compound & system & functional & remark & 0 K thermochemical threshold energy [eV] \\
\hline
the gas-phase dissociative electron attachment e⁻ + TiCp2Me2 → TiCpMe2⁻ + Cp & - & r2SCAN-D4//ωB97X-D3(BJ) & not checked against measurements & 2.60 \\
the gas-phase dissociative electron attachment e⁻ + YCl3(PH3) → YCl2(PH3) + Cl⁻ & - & PBE0-D3(BJ)//ωB97X-D3(BJ) & not checked against measurements & 2.06 \\
dissociative electron capture by gaseous AlCl(PH$_{3}$) to form the AlCl⁻ anion and neutral PH$_{3}$ & - & B2GP-PLYP-D3(BJ)//ωB97X-D3(BJ) & not checked against measurements & 0.03 \\
electron-attachment-induced fragmentation of vapor-phase ScCl$_{2}$Br into ScClBr⁻ and neutral Cl & - & B2GP-PLYP-D3(BJ)//ωB97X-D3(BJ) & not checked against measurements; spin-contaminated & 3.68 \\
gas-phase electron-impact dissociative ionization B(NH$_{3}$) + e⁻ → NH$_{3}$⁺ + B + 2e⁻ & - & ωB97M-V//ωB97X-D3(BJ) & not checked against measurements; the neutral has a lower form & 10.66 \\
gas-phase ion-pair formation e⁻ + TeMe(vinyl) → TeMe⁻ + C2H3⁺ + e⁻ & - & ωB97M-V//ωB97X-D3(BJ) & not checked against measurements & 9.42 \\
gas-phase ion-pair formation e⁻ + AlMe(Me-amd) → AlMe⁺ + Me-amd⁻ + e⁻ & Me-amd: N,N'-dimethylacetamidinato & PBE0-D3(BJ)//ωB97X-D3(BJ) & not checked against measurements & 9.50 \\
CH$_{2}$ + H⁺ + 2e⁻ channel in the electron ionization of gas-phase CH$_{3}$ & - & PBE0-D3(BJ)//ωB97X-D3(BJ) & not checked against measurements & 18.26 \\
the gas-phase dissociative ionization e⁻ + MoBr2(CO)3 → MoBr2(CO)2⁺ + CO + 2 e⁻ & - & ωB97M-V//ωB97X-D3(BJ) & not checked against measurements; far from the other functionals; a ground state's spin is unsure & 9.08 \\
gas-phase dissociative ionization e⁻ + SiMe2F(NHSiMe3) → SiMeF(NHSiMe3)⁺ + CH3 + 2 e⁻ & - & PBE0-D3(BJ)//ωB97X-D3(BJ) & not checked against measurements & 9.96 \\
gas-phase dissociative electron attachment e⁻ + TiCl4(SMe2) → TiCl3(SMe2) + Cl⁻ & - & B2GP-PLYP-D3(BJ)//ωB97X-D3(BJ) & not checked against measurements & -0.07 \\
gas-phase dissociative electron attachment e⁻ + ScH(OMe)2 → ScH(OMe) + OCH3⁻ & - & B2GP-PLYP-D3(BJ)//ωB97X-D3(BJ) & not checked against measurements & 3.65 \\